First-principles data

With RPA@r2SCAN, we obtain for LiO2 (lithium superoxide) [No. 225] an enthalpy of formation of -0.01 eV atom⁻¹.
With PET-OMAD-S (machine-learned potential), we obtain for Re2GaC [No. 187] an enthalpy of formation of 0.09 eV atom⁻¹.
With mBEEF, we obtain for Pb3HgS2Se2 [No. 160] (remark: doubtful: it includes the strain energy of another functional's geometry) an enthalpy of formation of -0.37 eV atom⁻¹.
Calculations on Mg4La2NdPd4 [Immm] with GGA-PBEsol yield an enthalpy of formation of -0.56 eV atom⁻¹.
With WC, we obtain for IrPt2PdSi4 [No. 6] (remark: doubtful: it includes the strain energy of another functional's geometry) an enthalpy of formation of -0.70 eV atom⁻¹.
With GGA-PBEsol, we obtain for IrNi3Ge2Si2 [No. 38] an enthalpy of formation of -0.39 eV atom⁻¹.
With r²SCAN, we obtain for MgHfYAg [No. 99] an enthalpy of formation of -0.03 eV atom⁻¹.
Calculations on MgAlInS2Te2 [No. 5] with LDA (remark: doubtful: it includes the strain energy of another functional's geometry) yield an enthalpy of formation of -0.76 eV atom⁻¹.
With HSE06, we obtain for TiNb2Ru4Al [No. 166] an enthalpy of formation of -0.81 eV atom⁻¹.
With GAM, we obtain for Zr5TaGe4 [No. 83] an enthalpy of formation of -0.75 eV atom⁻¹.
With GGA-PBEsol, we obtain for ordered Y3Sc0.5Al0.5N4 [No. 10] an enthalpy of formation of -1.74 eV atom⁻¹.
With PET-OMat-S (machine-learned potential), we obtain for Fe8Co3Pt2Ni3 [No. 38] an enthalpy of formation of -0.05 eV atom⁻¹.
With optB86b-vdW, we obtain for Co3CuIn4 [No. 156] (remark: doubtful: it includes the strain energy of another functional's geometry) an enthalpy of formation of 0.38 eV atom⁻¹.
Calculations on CaTiN2 [No. 122] with MS1 yield an enthalpy of formation of -1.38 eV atom⁻¹.
Calculations on Cd5ZnS4Te2 [No. 156] with HSE06 yield an enthalpy of formation of -0.65 eV atom⁻¹.
With r²SCAN, we obtain for Fe2Pd5Ni2Si [No. 123] (remark: doubtful: it includes the strain energy of another functional's geometry) an enthalpy of formation of -0.08 eV atom⁻¹.
Calculations on ZrPt2 [Immm] with AM05 (remark: doubtful: it includes the strain energy of another functional's geometry) yield an enthalpy of formation of -0.98 eV atom⁻¹.
Calculations on Zr2IrSi2 [Immm] with r²SCAN yield an enthalpy of formation of -1.09 eV atom⁻¹.
Calculations on ZnTe (zinc telluride) [No. 194] with rSCAN yield an enthalpy of formation of -0.20 eV atom⁻¹. As measured, ZnTe (F-43m) has a formation enthalpy of -28.1 kcal/mol, or -0.609 eV/atom (298 K).
Calculations on NbMoSe4 [No. 6] with HSE06+D3(BJ) yield an enthalpy of formation of -0.85 eV atom⁻¹.
With GGA-PBEsol, we obtain for ordered RuAs1.5P0.5 [No. 6] an enthalpy of formation of -0.47 eV atom⁻¹.
With PET-OMAD-S (machine-learned potential), we obtain for Ti2ZnRh5 [No. 139] an enthalpy of formation of -0.66 eV atom⁻¹.
Calculations on Sr2Zn3Al [No. 187] with GGA-PBEsol yield an enthalpy of formation of -0.20 eV atom⁻¹.
Calculations on MgCu4P2 [No. 166] with r²SCAN yield an enthalpy of formation of -0.21 eV atom⁻¹.